First-principles data

When MgNb₂O₆ in P2₁2₁2 is calculated with DFT (PBEsol) (remark: doubtful), the average electron effective mass is 1.64 m₀.
When a two-dimensional crystal of GaTe (with the lattice vectors of GaSe) is calculated with PBEsol+D3, the average electron effective mass is 0.27 m₀.
When LiSbS₂ in R3̄m is calculated with RPBE, the average electron effective mass is 0.29 m₀.
We ran DFT (r2SCAN) on Ca3ZrSn2O9 in Cmmm (on the lattice of Pb3ZrSn2O9) and found that its average electron effective mass is 0.32 m₀.
When Sc₂YInO₆ in R3 (biaxially strained by +1% in the (0001) plane) is calculated with DFT (r2SCAN), the average electron effective mass is 0.53 m₀.
We ran DFT (PBEsol) on ZrSi₂O₆ in C222 (-4.5% biaxial (100) strain at constant perpendicular cell length) and found that its average electron effective mass is 0.67 m₀.
We ran rSCAN on SiTeO₄ in Cmmm and found that its average electron effective mass is 0.95 m₀.
When CdZn4S5 in I-4m2 is calculated with DFT (PBE), the average electron effective mass is 0.16 m₀.
When NaAsNBr in R3m (with the lattice vectors of NaAsNCl) is calculated with DFT (r2SCAN), the average electron effective mass is 0.50 m₀.
We ran WC on cubic SrSnO₃ in Pm3̄m (at a pressure of 16 GPa) and found that its average electron effective mass is 0.22 m₀.
We ran LAK on Y₂AlInN₄ in R3m and found that its average electron effective mass is 0.43 m₀.
We ran GFN1-xTB (tight binding) on SnSi6Ge7 in R3 and found that its average electron effective mass is 0.33 m₀.
When GeSi3O8 in Cmmm (+3% biaxial strain in the (001) plane) is calculated with GLLB-SC, the average electron effective mass is 0.45 m₀.
When Na2SrCdSb2 in Pmc21 is calculated with DFT (PBE) (remark: doubtful: the gap is so narrow that the bands may be inverted), the average electron effective mass is 0.05 m₀.
We ran DFT (PBEsol) on Lu₂O₃ in P3̄m1 (with the lattice vectors of La₂O₃) and found that its average electron effective mass is 0.29 m₀.
When W₄Se₇Te in P3m1 (biaxially strained by +1.5% in the (0001) plane) is calculated with GFN1-xTB (tight binding), the average electron effective mass is 0.67 m₀.
When TiSiC2 in P3m1 is calculated with DFT (PBEsol) (remark: doubtful), the average electron effective mass is 0.84 m₀.
When Ga6AlSb7 in Imm2 (at 3 GPa) is calculated with DFT (r2SCAN), the average electron effective mass is 0.14 m₀.
We ran DFT-LDA on AlInGa₂O₆ in R3 (with the lattice vectors of ScInGa₂O₆) and found that its average electron effective mass is 0.22 m₀.
We ran revPBE on ScInO₃ in R32 and found that its average electron effective mass is 0.36 m₀.
We ran mBJ on LuAlTa₂O₈ in P2 and found that its average electron effective mass is 2.22 m₀.
When PHF₂ in P2₁2₁2₁ (biaxially strained by -1% in the (001) plane) is calculated with rev-vdW-DF2 (remark: doubtful), the average electron effective mass is 0.97 m₀.
We ran DFT (PBEsol) on Ge3Si3N8 in P-6 (+3% biaxial strain in the (0001) plane, other dimensions held) and found that its average electron effective mass is 0.33 m₀.
When Sn₃PtS₇Se in R3m (-0.5% axial strain in the [0001] direction) is calculated with PW91 (remark: doubtful), the average electron effective mass is 0.53 m₀.